DFT results

PBEsol gives Ta2V3Si (P63/mmc) a density ρ of 10.53 g/cc, an energy relative to the most stable decomposition products of 23 meV per atom and a D(EF) of 0.88 per eV per atom.

r²SCAN+rVV10 gives ZnAlSbTe (R3m) a density ρ of 4.94 g/cc, an energy relative to the most stable decomposition products of 9 meV per atom and an atomisation energy per atom of 3.04 eV/atom.

r²SCAN+rVV10 predicts that Y5P4S (I4/m) has a density ρ of 4.46 g/cc, an energy relative to the most stable decomposition products of -2 meV per atom, an atomisation energy per atom of 5.93 eV/atom and a D(EF) of 0.18 per eV per atom.

r²SCAN+rVV10 predicts that SrCa2Pt (Cmcm) has a density ρ of 4.66 g/cc, an energy relative to the most stable decomposition products of 28 meV per atom, an atomisation energy per atom of 3.70 eV/atom and a D(EF) of 0.41 per eV per atom.

r²SCAN predicts that InAlN2 (P1) (no spin) has a density ρ of 5.51 g/cc and an atomisation energy per atom of 4.69 eV/atom.

r²SCAN+rVV10 predicts that NaLiZnTe2 (P3m1) has a density ρ of 4.53 g/cc, an energy relative to the most stable decomposition products of 17 meV per atom and an atomisation energy per atom of 2.79 eV/atom.

r²SCAN gives Be3As2 (Ia-3) (without spin polarization) a density ρ of 3.95 g/cc and an atomisation energy per atom of 3.57 eV/atom.

r²SCAN+rVV10 predicts that LaAuO (P4/nmm) has a density ρ of 9.59 g/cc, an energy relative to the most stable decomposition products of 6 meV per atom and an atomisation energy per atom of 6.04 eV/atom.

r²SCAN predicts that Ag6GeO4(SO4) (I41/amd) has a density ρ of 6.55 g/cc, an energy relative to the most stable decomposition products of -15 meV per atom and an atomisation energy per atom of 3.78 eV/atom.

r²SCAN gives HfSb (P213) a density ρ of 11.29 g/cc, an energy relative to the most stable decomposition products of 12 meV per atom, an atomisation energy per atom of 5.07 eV/atom and a D(EF) of 0.40 per eV per atom.

r²SCAN predicts that Y2W2O7 (I41md) (without spin polarization) has a density ρ of 8.33 g/cc, an atomisation energy per atom of 6.82 eV/atom and a D(EF) of 0.047 per eV per atom.

r²SCAN gives RhCuAl2 (Fm-3m) a density ρ of 6.96 g/cc, an energy relative to the most stable decomposition products of 80 meV per atom, an atomisation energy per atom of 4.80 eV/atom and a D(EF) of 0.33 per eV per atom.